First-principles data

1. HfMo$_{2}$Se$_{4}$Te$_{2}$ (space group Cm): HISS N(E) within ~0.2 eV of E$_{F}$ 0.318 states/eV per atom
2. Ni$_{2}$InSn$_{2}$ (space group P3m1): r2SCAN N(E) within ~0.2 eV of E$_{F}$ 0.472 states/eV per atom
3. C15 ScNi$_{2}$, -1% uniaxial strain along [001]: LDA N(E) within ~0.2 eV of E$_{F}$ 0.719 states/eV per atom
4. SrBiSeS (space group R3m): LDA N(E) within ~0.2 eV of E$_{F}$ 0.531 states/eV per atom, Fermi velocity averaged over the Fermi surface 4.252 10⁵ m/s
5. SrCrS$_{2}$ (space group P4/nmm), on the lattice of BaCrS2: r2SCAN N(E) within ~0.2 eV of E$_{F}$ 0.161 states/eV per atom, near-E$_{F}$ spin polarization 100 %, maximum spin magnetic moment on a single atom 3.680 μ_B
6. Zr$_{2}$IrRu$_{3}$ (space group R$\bar{3}$m): optB88-vdW (remark: doubtful: the average over energy may be far from the value at the Fermi level itself, and can even change the other way) N(E) within ~0.2 eV of E$_{F}$ 1.130 states/eV per atom
7. GaBi (space group P2/m): LDA N(E) within ~0.2 eV of E$_{F}$ 0.482 states/eV per atom, Fermi velocity averaged over the Fermi surface 9.924 10⁵ m/s
8. GaBiSe$_{2}$Te (space group P3m1), +1.6% biaxial strain in the (0001) plane: PBEsol+D3(BJ) N(E) within ~0.2 eV of E$_{F}$ 0.076 states/eV per atom
9. LaRu$_{2}$Si (space group Cmcm): vdW-DF-cx N(E) within ~0.2 eV of E$_{F}$ 0.638 states/eV per atom
10. Ca$_{2}$CrO$_{4}$ (space group I4/mmm): optPBE-vdW N(E) within ~0.2 eV of E$_{F}$ 0.371 states/eV per atom, near-E$_{F}$ spin polarization 90.84 %, maximum spin magnetic moment on a single atom 1.783 μ_B
11. Ni$_{2}$PtAl$_{3}$ (space group P3m1), +1% biaxial strain in the (10-10) plane, other dimensions held: PBEsol N(E) within ~0.2 eV of E$_{F}$ 0.512 states/eV per atom, elastic strain energy 2.818 meV/atom, mean in-plane normal stress in the tension-positive convention 3.424 GPa
12. B2 RuGa (space group Pm-3m), -1.5% biaxial strain in the (001) plane: LDA N(E) within ~0.2 eV of E$_{F}$ 0.866 states/eV per atom, Fermi velocity averaged over the Fermi surface 4.951 10⁵ m/s
13. Al$_{5}$AsSe$_{4}$ (space group Immm): AM05 N(E) within ~0.2 eV of E$_{F}$ 0.313 states/eV per atom
14. Ge$_{3}$Si$_{4}$C$_{3}$ (space group Cm), +1.5% biaxial strain in the (100) plane: r2SCAN N(E) within ~0.2 eV of E$_{F}$ 0.079 states/eV per atom, elastic strain energy 4.371 meV/atom, mean in-plane normal stress in the tension-positive convention 3.169 GPa
15. MnAu$_{2}$Sn (space group Fm$\bar{3}$m): LDA N(E) within ~0.2 eV of E$_{F}$ 0.349 states/eV per atom, Fermi velocity averaged over the Fermi surface 6.965 10⁵ m/s, near-E$_{F}$ spin polarization -30.54 %, maximum spin magnetic moment on a single atom 3.667 μ_B, magnetocrystalline anisotropy energy (MAE, easy axis positive) 0.000 meV/atom, K$_{MCA}$ (> 0 for an easy axis) 0.000 MJ/m³
16. tellurium (Te) (space group Pm$\bar{3}$m): HSE06 N(E) within ~0.2 eV of E$_{F}$ 0.464 states/eV per atom, Fermi velocity averaged over the Fermi surface 18.71 10⁵ m/s
17. LaLu$_{5}$IrSe$_{2}$ (space group Amm2): MS-PBEl N(E) within ~0.2 eV of E$_{F}$ 0.745 states/eV per atom
18. Ta$_{5}$Cr (space group P$\bar{3}$m1): PBEsol N(E) within ~0.2 eV of E$_{F}$ 1.170 states/eV per atom
19. CrB$_{3}$ (space group R$\bar{3}$m), on the lattice of WB3: SCAN+rVV10 (remark: doubtful: the average over energy may be far from the value at the Fermi level itself, and can even change the other way) N(E) within ~0.2 eV of E$_{F}$ 0.363 states/eV per atom
20. Y$_{5}$C (space group R$\bar{3}$m), -1.2% uniaxial strain along [1-100]: PBEsol N(E) within ~0.2 eV of E$_{F}$ 1.042 states/eV per atom, elastic strain energy 1.171 meV/atom, uniaxial stress (+ tensile, − compressive) -1.074 GPa
21. TaMoSi$_{3}$C$_{5}$ (space group P3m1): optB88-vdW N(E) within ~0.2 eV of E$_{F}$ 0.319 states/eV per atom
22. beta-dichromium nitride (space group P$\bar{3}$1m), +1% uniaxial strain along [1-100]: WC N(E) within ~0.2 eV of E$_{F}$ 1.024 states/eV per atom
23. KSmS$_{2}$ (space group R$\bar{3}$m): MS-PBEl N(E) within ~0.2 eV of E$_{F}$ 1.030 states/eV per atom, Fermi velocity averaged over the Fermi surface 0.584 10⁵ m/s, near-E$_{F}$ spin polarization 100 %, maximum spin magnetic moment on a single atom 5.079 μ_B
24. TiPt2S2Se4 (space group P-3m1), -1% biaxial strain in the (0001) plane: r2SCAN+D3(BJ) N(E) within ~0.2 eV of E$_{F}$ 0.220 states/eV per atom, elastic strain energy 2.067 meV/atom, mean in-plane normal stress in the tension-positive convention -1.588 GPa